Calculated properties

I4/mmm MoSi$_2$(101) deposited on Fm$\bar{3}$m Li$_2$O(111); r²SCAN+rVV10 with HSE06 band edges (remark: this method failed a lab check: a barrier's change between two metals on one substrate); electron barrier height 4.68 eV; hole barrier height 1.98 eV